Calculated properties

1. YGaN₂ [#115], -1% biaxial strain in the (001) plane: PBE cell volume per atom 14.8 Å^3/atom